Computed values

According to DFT-r2SCAN, the (112) surface of TcMn4OsZn2C (Pmmm) has a surface energy per unit area of 2.03 J/m^2.
At the DFT-r2SCAN level, the (01-12) surface plane of trigonal Co$_{2}$Si$_{3}$ (P-3m1) (nonmagnetic calculation) shows a surface energy per unit area of 1.46 J/m^2.